Within r2SCAN meta-GGA, O trapped at a vacancy of Nb in NbN (P-6m2) (remark: not checked against measurements) is found to have a common logarithm of the vacancy content per matrix atom that puts half of the O in O–vacancy complexes at 100 °C of -12.3, a common logarithm of the vacancy content per matrix atom that puts half of the O in O–vacancy complexes at 400 °C of -7.2 and a common logarithm of the vacancy content per matrix atom that puts half of the O in O–vacancy complexes at 800 °C of -4.9.